Calculated properties

## adlayer of Cp on Al/Ir-terminated IrAl(110), 1.02 nm² cell
r2SCAN+rVV10//rev-vdW-DF2 results
remark: not checked against measurements; lies above a mixture of thinner and denser layers in rev-vdW-DF2
adlayer formation energy per adsorbate at 2.9/nm², with gaseous CH4 and H2 as reference states: 5.53 eV

## amorphous InGaZnO4 of low density (4.75 g/cm³), O atom (neighbours Zn at 2.06 Å (which has 4 O), In at 2.07 Å (4 O), In at 2.09 Å (5 O)), defect-free, quenched sample 4, 1 eV broadening, energy scale calibrated to ZnO's measured peak
r2SCAN with half a core hole results
remark: such values missed their lab check; a learned potential made the glass
O K-edge absorption onset at a cross section of 0.25 Mb: 530.45 eV
O K-edge XAS centroid (528–548 eV): 538.46 eV
position of the 1st of 4 absorption peaks at the O K edge: 533.2 eV
O K-edge absorption peak energy (2nd of 4 peaks): 538.9 eV
energy of the 3rd of 4 absorption maxima at the oxygen K edge: 541.5 eV
4th peak energy in O K-XANES (of 4 peaks): 544.6 eV

## In on Al's site near the interface of amorphous Al2O3 on amorphous InGaZnO4, 0.2 Å into the amorphous InGaZnO4 from interface 1, at a site bonded to 5 O
TASK results
remark: one site in one model; the same calculation in HSE06 missed its lab check
defect effective U parameter centered on charge state +1: -0.16 eV

## BPSG with an atomic ratio B:P:Si = 3:2:14 (modeled as Si28B6P4O75), reaction P-O + H2O → P-OH + H-O of one molecule with one P-O bond, at one 1.56 Å bond picked as typical, with the attacked P bonded to 4 O, and the leaving O to 1 P and 1 Si at an angle of 147° to the bond
PBE0-D3(BJ) on r2SCAN+rVV10 geometries results
remark: not checked against measurements; the glass is a bond-switching model; other bonds change too
pre-reactive complex energy relative to the separated reactants (free molecule and empty glass): -0.65 eV